First-principles data

DFT-HSE06 run on hexagonal TaB2 finished: calculated bandgap = 0.00 eV; vs measured: band gap 0 eV (metallic, no gap)
mTASK run on BaNb6O16 (Amm2) finished: calculated bandgap = 2.79 eV
DFT-HSE06 run on Ca6HfS8 (Fm-3m, cubic) finished: calculated bandgap = 3.31 eV
optB86b-vdW run on VRu (Imma) finished: calculated bandgap = 0.00 eV; vs measured: VRu (CsCl type, Pm-3m): band gap 0 eV (a metal, no gap)
DFT-HSE06 run on MgS (P3m1) finished: calculated bandgap = 4.53 eV
PBEsol+DMFT run on CoIr3 (Pm-3m, cubic), under biaxial strain of -2.4% in the (001) plane finished: calculated bandgap = 0.00 eV
DFT-HSE06 run on B6As5Sb (Pm, monoclinic), ε_biax = -3% in the (100) plane, all other strains zero finished: calculated bandgap = 1.22 eV
DFT (LDA) run on NbMo2Ru3 (P-6m2, hexagonal) finished: calculated bandgap = 0.00 eV
DFT-HSE06 run on Pb2ZnS2Se (Cmc2_1, orthorhombic), under biaxial strain of -1% in the (001) plane finished: calculated bandgap = 1.55 eV
DFT-HSE06 run on VNb2Cr2N5 (Imm2) finished: calculated bandgap = 0.00 eV
DFT-r2SCAN run on LiLuNiPb (F-43m, cubic), under biaxial strain of +1.5% in the (001) plane finished: calculated bandgap = 0.31 eV
DFT-r2SCAN run on Sc3Zn2Si4 (C2/m, monoclinic) finished: calculated bandgap = 0.00 eV
DFT-PBEsol run on SnGe2SiS8 (P-4, tetragonal), at the lattice parameters of SnGe2SiSe8 finished: calculated bandgap = 2.18 eV
DFT (LDA) run on HfTiO4 (I-4m2, tetragonal) finished: calculated bandgap = 2.24 eV; vs measured: HfTiO4 (orthorhombic, Pbcn): optical gap 3.42 eV (film, as deposited, indirect allowed transition, XPS Hf:Ti 0.48:0.52, optical absorption)
DFT-r2SCAN run on Ti2Nb2IrCu (P4/mmm, tetragonal), at the lattice parameters of Zr2Ti2IrCu finished: calculated bandgap = 0.00 eV
HSEsol run on Pu4SeS3 (Pm-3m, cubic), ε_biax = +2.4% in the (001) plane, all other strains zero finished: calculated bandgap = 0.00 eV
r²SCAN+SOC run on Ti5NbRu6 (Immm, orthorhombic) finished: calculated bandgap = 0.00 eV
DFT-HSE06 run on Na2MgSnSSe3 (Cm, monoclinic) finished: calculated bandgap = 2.05 eV
DFT-HSE06 run on La2Au4Zn2AlGa (C222, orthorhombic), applied [100]–[010] shear of +5.4% finished: calculated bandgap = 0.00 eV
DFT-r2SCAN run on BaPd2Ga (R-3m, rhombohedral), under biaxial strain of -1% in the (0001) plane finished: calculated bandgap = 0.00 eV
ωB97X run on CuAgB2Se4 (I-4, tetragonal), ε_biax = +1.5% in the (001) plane, all other strains zero finished: calculated bandgap = 7.07 eV
evGW@r²SCAN run on Ba2SrZr2HfO9 (P-3m1, trigonal) finished: calculated bandgap = 5.52 eV
TASK run on WAl8 (I4/mmm, tetragonal) finished: calculated bandgap = 0.00 eV
DFT-HSE06 run on MoIr3 (Cmcm, orthorhombic) finished: calculated bandgap = 0.00 eV